Computed values

Within PET-OMat-S (machine-learned potential), manganese replacing cobalt in ordered Ta0.5Nb0.5Co2 (space group No. 216) (1 out of 16) is found to have a ΔE_sub of -0.07 eV.
Boron replacing carbon in Si3C (space group No. 156) (1 out of 9) was studied in DFT-LDA (remark: doubtful: it includes the strain energy of another functional's geometry), where its ΔE_sub equals -1.19 eV.
Within DFT (PBE), tellurium replacing phosphorus in ordered NbAs0.5P0.5 (space group No. 44) (1 out of 9) is found to have a ΔE_sub of 2.10 eV.
Within rVV10, aluminum replacing titanium in 1T-TiSe2 (1 out of 9) is found to have a ΔE_sub of 1.71 eV.